DFT results

* pristine RuAl(110), surface Ru atom (bonded to 6 Al and 4 Ru, and to N of the adsorbate; 0.3 Å above the adsorbate-free surface's top heavy atom) beside intact adsorbed NO, adsorbate coverage of 1.00 per nm²: RPBE ΔSCF on r2SCAN+rVV10 geometries (remark: its lab check passed, but had no case like this; at best metastable, as a reacted form is lower) core-level Ru 3d5/2 binding-energy shift (relative to the substrate's own line) 1.17 eV
* Si substituting for Cu at the (101)[010] symmetric tilt grain boundary in θ-CuAl2, one solute atom per 0.92 nm²: PBEsol (remark: not checked against measurements; a lower structure of the clean boundary exists) segregation energy from a substitutional site in bulk CuAl2 (negative if bound) (most stable site) 0.10 eV
* Ir(111), with a quarter layer of O in fcc hollows (2×2), surface Ir atom (bonded to H and 9 Ir; 1.2 Å below the adsorbate-free surface's top heavy atom) beside reacted HCl (split into Cl (on Ir) and H (on Ir)), coverage 0.98 per nm²: r2SCAN on r2SCAN+rVV10 geometries (remark: other products may be lower) Bader charge of Ir (ground state) -0.01 e, Bader charge of Ir (with the core hole, counting its charge) -0.21 e
* Ru(0001) (clean surface), reaction CF3COOH → O2CCF3* + H*, 1.01 nm² surface unit cell: rev-vdW-DF2//r2SCAN+rVV10 (remark: not checked against measurements) reaction energy (from the separated reactants to the adsorbed products, with the surface annealed) -1.94 eV
* gas-phase ion-pair formation e⁻ + CrO2HEt → Cr(O)HEt⁺ (rearranged) + O⁻ + e⁻: B2GP-PLYP-D3(BJ)//ωB97X-D3(BJ) (remark: not checked against measurements; the double hybrid and the other functionals disagree; spin-contaminated) thermochemical threshold energy at 0 K 12.24 eV
* gaseous InMe(NH2)2: PBE0-D3(BJ) In-C distance (centre to ligand) 2.139 Å, In-N distance (centre to ligand) 2.027 Å, intrinsic atomic orbital charge on the central In 1.08 e, Bader charge on the central In 1.47 e
* rhombohedral LaAlO3, vacancy on the O sublattice, lowest-energy configuration for each charge state: HSE06 (remark: not checked against measurements) transition level above valence band (+1/0) 3.91 eV
* ligand-exchange equilibrium [MoO2(OH)2(H2O)] + C6H6O2 ⇌ [MoO2(C6H5O2)(OH)(H2O)] + H2O in water, ligand, in any protonation state: catecholate: ωB97M-V/SMD//B3LYP-D4 with 12 explicit outer waters (remark: not checked against measurements, and ωB97M-V/SMD's mean absolute error on binding constants is 1.8 log units) log10 of the equilibrium constant at 25 °C 7.3, standard Gibbs energy of reaction at 25 °C -41.4 kJ/mol
* Ba/Ta co-substituted rutile TiO2 (1 Ba and 2 Ta per 16 f.u., each replacing one Ti), lowest-energy configuration found, relaxed to zero stress, space group P1, ideal rutile axes with a ≤ b, single domain at 0 K and constant strain: PBEsol (remark: the same calculation in r2SCAN+rVV10 missed its lab check; the rutile cell is partly reconstructed; the rutile cell can't hold a distortion that may lower it; the cell is polar, so this may be a frozen ferroelectric's response; undoped rutile TiO2 comes out much too soft) permittivity between fields of ±1 MV/cm (along c) 154, polarization induced by 1 MV/cm (along c, in the stiffer sense) 12.96 μC/cm², energy density stored at 1 MV/cm (along c, in the stiffer sense) 6.16 J/cm³, polarization induced by 1 MV/cm (along c, in the softer sense) 14.17 μC/cm², energy density stored at 1 MV/cm (along c, in the softer sense) 7.05 J/cm³
* α-quartz SiO2 (P3221), C on Si's site next to interstitial O, charge 0: r2SCAN Bader charge of O (one atom 0.7 Å from the defect's centre) -0.61 e, Bader charge of O (mean over 2 atoms 1.7 Å from the defect's centre) -1.39 e, Bader charge of O (one atom 1.8 Å from the defect's centre, the lower in value of 2 sorts there) -1.38 e, Bader charge of O (one atom 1.8 Å from the defect's centre, the higher in value of 2 sorts there) -0.79 e, Bader charge of Si (one atom 2.6 Å from the defect's centre) 3.23 e, Bader charge of Si (one atom 3.0 Å from the defect's centre) 3.21 e
* Hf(NMe2)4 adsorbed on β-Si3N4(0001) with 6.0 F and 6.0 NH per nm², non-dissociative adsorption, θ = 0.67 nm⁻²: r2SCAN+rVV10 shortest nonbonded distance from adsorbate Hf to surface F 3.75 Å, largest change in Hf-N bond length on adsorption 0.016 Å
* gas-phase reaction NiCp2 + H2 → NiCpH + CpH: transition-state theory on r2SCAN-D4//PBE0-D3(BJ) (remark: not checked against measurements; the saddle lies below the separated products; oxidative addition wasn't searched) log10 of the rate per molecule in s⁻¹ under 100 Pa of the co-reactant (200 °C) -10.9, log10 of the rate per molecule in s⁻¹ under 100 Pa of the co-reactant (300 °C) -8.2, log10 of the rate per molecule in s⁻¹ under 100 Pa of the co-reactant (400 °C) -6.2